Crystal	Case	Functional	Remark	Result
gaseous RhCp(CO)(py)	name: carbonyl(cyclopentadienyl)(pyridine)rhodium	G0W0@ωB97X-D3(BJ)//ωB97X-D3(BJ)	not checked against measurements	binding energy of occupied level 13 (counted from the highest, with levels of like energy grouped) 14.4 eV; binding energy of occupied level 14 (counted from the highest, with levels of like energy grouped) 14.6 eV; binding energy of occupied level 15 (counted from the highest, with levels of like energy grouped) 15.0 eV; binding energy of occupied level 16 (counted from the highest, with levels of like energy grouped) 15.4 eV; binding energy of occupied level 17 (counted from the highest, with levels of like energy grouped) 16.7 eV; binding energy of occupied level 18 (counted from the highest, with levels of like energy grouped) 16.8 eV
gaseous NbF5(OMe2)	name: (dimethyl ether)pentafluoroniobium	G0W0@ωB97X-D3(BJ)//ωB97X-D3(BJ)	not checked against measurements	binding energy of occupied level 13 (counted from the highest, with levels of like energy grouped) 17.3 eV; binding energy of occupied level 14 (counted from the highest, with levels of like energy grouped) 17.9 eV; binding energy of occupied level 15 (counted from the highest, with levels of like energy grouped) 17.9 eV; binding energy of occupied level 16 (counted from the highest, with levels of like energy grouped) 18.4 eV; binding energy of occupied level 17 (counted from the highest, with levels of like energy grouped) 22.8 eV; binding energy of occupied level 18 (counted from the highest, with levels of like energy grouped) 24.9 eV
gaseous SiCl3(Me-amd)	name: trichloro(N,N'-dimethylacetamidinato)silane	G0W0@ωB97X-D3(BJ)//ωB97X-D3(BJ)	-	binding energy of occupied level 13 (counted from the highest, with levels of like energy grouped) 15.3 eV; binding energy of occupied level 14 (counted from the highest, with levels of like energy grouped) 15.5 eV; binding energy of occupied level 15 (counted from the highest, with levels of like energy grouped) 16.2 eV; binding energy of occupied level 16 (counted from the highest, with levels of like energy grouped) 16.7 eV; binding energy of occupied level 17 (counted from the highest, with levels of like energy grouped) 17.5 eV; binding energy of occupied level 18 (counted from the highest, with levels of like energy grouped) 17.7 eV
gaseous HfCl2(OiPr)	name: dichloro(isopropoxo)hafnium	G0W0@ωB97X-D3(BJ)//ωB97X-D3(BJ)	not checked against measurements	binding energy of occupied level 13 (counted from the highest, with levels of like energy grouped) 19.9 eV; binding energy of occupied level 14 (counted from the highest, with levels of like energy grouped) 23.0 eV; binding energy of occupied level 15 (counted from the highest, with levels of like energy grouped) 24.3 eV; binding energy of occupied level 16 (counted from the highest, with levels of like energy grouped) 24.9 eV; binding energy of occupied level 17 (counted from the highest, with levels of like energy grouped) 30.7 eV
gaseous MoF5(NCO)	name: pentafluoro(isocyanato)molybdenum	G0W0@ωB97X-D3(BJ)//ωB97X-D3(BJ)	not checked against measurements	binding energy of occupied level 13 (counted from the highest, with levels of like energy grouped) 30.0 eV; binding energy of occupied level 14 (counted from the highest, with levels of like energy grouped) 35.5 eV; binding energy of occupied level 15 (counted from the highest, with levels of like energy grouped) 36.5 eV; binding energy of occupied level 16 (counted from the highest, with levels of like energy grouped) 37.3 eV
gaseous dmbd	name: 2,3-dimethyl-1,3-butadiene	G0W0@ωB97X-D3(BJ)//ωB97X-D3(BJ)	not checked against measurements	binding energy of occupied level 13 (counted from the highest, with levels of like energy grouped) 21.9 eV; binding energy of occupied level 14 (counted from the highest, with levels of like energy grouped) 22.6 eV; binding energy of occupied level 15 (counted from the highest, with levels of like energy grouped) 24.1 eV; binding energy of occupied level 16 (counted from the highest, with levels of like energy grouped) 26.0 eV
gaseous Zr(SiH3)(NMe2)3	name: tris(dimethylamido)(silyl)zirconium	G0W0@ωB97X-D3(BJ)//ωB97X-D3(BJ)	not checked against measurements	binding energy of occupied level 13 (counted from the highest, with levels of like energy grouped) 19.9 eV; binding energy of occupied level 14 (counted from the highest, with levels of like energy grouped) 23.0 eV; binding energy of occupied level 15 (counted from the highest, with levels of like energy grouped) 27.1 eV; binding energy of occupied level 16 (counted from the highest, with levels of like energy grouped) 35.8 eV
gaseous AsO(OH)2	name: dihydroxooxoarsenic	G0W0@ωB97X-D3(BJ)//ωB97X-D3(BJ)	not checked against measurements	binding energy of occupied level 13 (counted from the highest, with levels of like energy grouped) 16.1 eV; binding energy of occupied level 14 (counted from the highest, with levels of like energy grouped) 16.4 eV; binding energy of occupied level 15 (counted from the highest, with levels of like energy grouped) 18.5 eV; binding energy of occupied level 16 (counted from the highest, with levels of like energy grouped) 20.6 eV; binding energy of occupied level 17 (counted from the highest, with levels of like energy grouped) 29.0 eV; binding energy of occupied level 18 (counted from the highest, with levels of like energy grouped) 30.0 eV
gaseous CFBr2	name: dibromofluoromethyl radical	G0W0@ωB97X-D3(BJ)//ωB97X-D3(BJ)	not checked against measurements	binding energy of occupied level 13 (counted from the highest, with levels of like energy grouped) 21.4 eV; binding energy of occupied level 14 (counted from the highest, with levels of like energy grouped) 25.2 eV; binding energy of occupied level 15 (counted from the highest, with levels of like energy grouped) 26.8 eV; binding energy of occupied level 16 (counted from the highest, with levels of like energy grouped) 39.2 eV
gaseous MoI2	name: molybdenum diiodide	G0W0@ωB97X-D3(BJ)//ωB97X-D3(BJ)	not checked against measurements	binding energy of occupied level 13 (counted from the highest, with levels of like energy grouped) 11.9 eV; binding energy of occupied level 14 (counted from the highest, with levels of like energy grouped) 20.7 eV
gaseous WO2I	name: iododioxotungsten	G0W0@ωB97X-D3(BJ)//ωB97X-D3(BJ)	not checked against measurements	binding energy of occupied level 13 (counted from the highest, with levels of like energy grouped) 28.7 eV
gaseous Rh(NH2)(chd)	name: amido(1,3-cyclohexadiene)rhodium	G0W0@ωB97X-D3(BJ)//ωB97X-D3(BJ)	not checked against measurements	binding energy of occupied level 13 (counted from the highest, with levels of like energy grouped) 14.6 eV; binding energy of occupied level 14 (counted from the highest, with levels of like energy grouped) 15.2 eV; binding energy of occupied level 15 (counted from the highest, with levels of like energy grouped) 15.6 eV; binding energy of occupied level 16 (counted from the highest, with levels of like energy grouped) 16.6 eV; binding energy of occupied level 17 (counted from the highest, with levels of like energy grouped) 17.3 eV; binding energy of occupied level 18 (counted from the highest, with levels of like energy grouped) 19.7 eV
gaseous GaCl(OMe)	name: chloro(methoxo)gallium	G0W0@ωB97X-D3(BJ)//ωB97X-D3(BJ)	not checked against measurements	binding energy of occupied level 13 (counted from the highest, with levels of like energy grouped) 24.5 eV; binding energy of occupied level 14 (counted from the highest, with levels of like energy grouped) 24.8 eV; binding energy of occupied level 15 (counted from the highest, with levels of like energy grouped) 27.0 eV; binding energy of occupied level 16 (counted from the highest, with levels of like energy grouped) 27.1 eV; binding energy of occupied level 17 (counted from the highest, with levels of like energy grouped) 30.8 eV
gaseous ZrCl3(NCO)	name: trichloro(isocyanato)zirconium	G0W0@ωB97X-D3(BJ)//ωB97X-D3(BJ)	not checked against measurements	binding energy of occupied level 13 (counted from the highest, with levels of like energy grouped) 39.0 eV
gaseous Hf(OMe)4(py)	name: tetramethoxo(pyridine)hafnium	G0W0@ωB97X-D3(BJ)//ωB97X-D3(BJ)	not checked against measurements	binding energy of occupied level 13 (counted from the highest, with levels of like energy grouped) 14.8 eV; binding energy of occupied level 14 (counted from the highest, with levels of like energy grouped) 14.8 eV; binding energy of occupied level 15 (counted from the highest, with levels of like energy grouped) 15.0 eV; binding energy of occupied level 16 (counted from the highest, with levels of like energy grouped) 15.2 eV; binding energy of occupied level 17 (counted from the highest, with levels of like energy grouped) 16.6 eV; binding energy of occupied level 18 (counted from the highest, with levels of like energy grouped) 16.6 eV
gaseous GaMe(OMe)	name: methoxo(methyl)gallium	G0W0@ωB97X-D3(BJ)//ωB97X-D3(BJ)	not checked against measurements	binding energy of occupied level 13 (counted from the highest, with levels of like energy grouped) 30.0 eV
gaseous Zr(NMe2)(OH)2	name: (dimethylamido)dihydroxozirconium	G0W0@ωB97X-D3(BJ)//ωB97X-D3(BJ)	not checked against measurements	binding energy of occupied level 13 (counted from the highest, with levels of like energy grouped) 16.8 eV; binding energy of occupied level 14 (counted from the highest, with levels of like energy grouped) 19.7 eV; binding energy of occupied level 15 (counted from the highest, with levels of like energy grouped) 22.7 eV; binding energy of occupied level 16 (counted from the highest, with levels of like energy grouped) 26.9 eV; binding energy of occupied level 17 (counted from the highest, with levels of like energy grouped) 29.4 eV; binding energy of occupied level 18 (counted from the highest, with levels of like energy grouped) 35.4 eV
gaseous NEt2	name: diethylaminyl radical	G0W0@ωB97X-D3(BJ)//ωB97X-D3(BJ)	not checked against measurements	binding energy of occupied level 13 (counted from the highest, with levels of like energy grouped) 19.0 eV; binding energy of occupied level 14 (counted from the highest, with levels of like energy grouped) 19.4 eV; binding energy of occupied level 15 (counted from the highest, with levels of like energy grouped) 20.4 eV; binding energy of occupied level 16 (counted from the highest, with levels of like energy grouped) 22.9 eV; binding energy of occupied level 17 (counted from the highest, with levels of like energy grouped) 24.6 eV; binding energy of occupied level 18 (counted from the highest, with levels of like energy grouped) 27.5 eV
gaseous Nb(OEt)5	name: pentaethoxoniobium	G0W0@ωB97X-D3(BJ)//ωB97X-D3(BJ)	not checked against measurements	binding energy of occupied level 13 (counted from the highest, with levels of like energy grouped) 15.2 eV; binding energy of occupied level 14 (counted from the highest, with levels of like energy grouped) 15.5 eV; binding energy of occupied level 15 (counted from the highest, with levels of like energy grouped) 15.8 eV; binding energy of occupied level 16 (counted from the highest, with levels of like energy grouped) 16.0 eV; binding energy of occupied level 17 (counted from the highest, with levels of like energy grouped) 16.2 eV; binding energy of occupied level 18 (counted from the highest, with levels of like energy grouped) 16.3 eV
gaseous SnOCl	name: chlorooxotin	G0W0@ωB97X-D3(BJ)//ωB97X-D3(BJ)	not checked against measurements	binding energy of occupied level 13 (counted from the highest, with levels of like energy grouped) 24.6 eV; binding energy of occupied level 14 (counted from the highest, with levels of like energy grouped) 27.5 eV; binding energy of occupied level 15 (counted from the highest, with levels of like energy grouped) 29.7 eV
gaseous HfEtCl2	name: dichloro(ethyl)hafnium	G0W0@ωB97X-D3(BJ)//ωB97X-D3(BJ)	not checked against measurements	binding energy of occupied level 13 (counted from the highest, with levels of like energy grouped) 24.5 eV
gaseous V(NEtMe)3	name: tris(ethylmethylamido)vanadium	G0W0@ωB97X-D3(BJ)//ωB97X-D3(BJ)	not checked against measurements	binding energy of occupied level 13 (counted from the highest, with levels of like energy grouped) 12.3 eV; binding energy of occupied level 14 (counted from the highest, with levels of like energy grouped) 12.6 eV; binding energy of occupied level 15 (counted from the highest, with levels of like energy grouped) 13.1 eV; binding energy of occupied level 16 (counted from the highest, with levels of like energy grouped) 13.4 eV; binding energy of occupied level 17 (counted from the highest, with levels of like energy grouped) 14.2 eV; binding energy of occupied level 18 (counted from the highest, with levels of like energy grouped) 14.7 eV
gaseous CoBr(CO)3	name: bromotricarbonylcobalt	G0W0@ωB97X-D3(BJ)//ωB97X-D3(BJ)	not checked against measurements; a ground state's spin is unsure	binding energy of occupied level 13 (counted from the highest, with levels of like energy grouped) 17.3 eV; binding energy of occupied level 14 (counted from the highest, with levels of like energy grouped) 20.0 eV; binding energy of occupied level 15 (counted from the highest, with levels of like energy grouped) 20.3 eV; binding energy of occupied level 16 (counted from the highest, with levels of like energy grouped) 22.5 eV; binding energy of occupied level 17 (counted from the highest, with levels of like energy grouped) 36.2 eV
gaseous ZrCl3(OAc)	name: (acetato)trichlorozirconium	G0W0@ωB97X-D3(BJ)//ωB97X-D3(BJ)	not checked against measurements	binding energy of occupied level 13 (counted from the highest, with levels of like energy grouped) 17.4 eV; binding energy of occupied level 14 (counted from the highest, with levels of like energy grouped) 17.7 eV; binding energy of occupied level 15 (counted from the highest, with levels of like energy grouped) 19.5 eV; binding energy of occupied level 16 (counted from the highest, with levels of like energy grouped) 24.3 eV; binding energy of occupied level 17 (counted from the highest, with levels of like energy grouped) 24.5 eV; binding energy of occupied level 18 (counted from the highest, with levels of like energy grouped) 25.2 eV